Simulation summary

At the DFT (r2SCAN) level, cubic ZnAu<sub>3</sub> (Pm-3m) (cell parameters taken from Au<sub>3</sub>Cd) shows a density of electronic states g(E) within roughly 0.2 eV on either side of the Fermi level of 0.316 states/eV per atom.

According to DFT-PBE, monoclinic Al<sub>5</sub>CuCo (Cm) has a density of electronic states g(E) within roughly 0.2 eV on either side of the Fermi level of 0.440 states/eV per atom.

At the DFT (r2SCAN) level, cubic FeSi (Fm-3m) (remark: not the ground state) shows a density of electronic states g(E) within roughly 0.2 eV on either side of the Fermi level of 1.018 states/eV per atom, a Fermi velocity averaged over the Fermi surface of 4.585 10⁵ m/s, a spin polarization near E<sub>F</sub> of -49.02 % and a maximum local spin moment of 2.114 Bohr magnetons.

According to DFT-PBEsol, Co6PdNi (Pm) (-1.5% biaxial strain in the (001) plane) has a density of electronic states g(E) within roughly 0.2 eV on either side of the Fermi level of 1.092 states/eV per atom, a spin polarization near E<sub>F</sub> of -73.11 %, a maximum local spin moment of 1.664 Bohr magnetons and an average in-plane stress (tensile positive) of -8.058 GPa.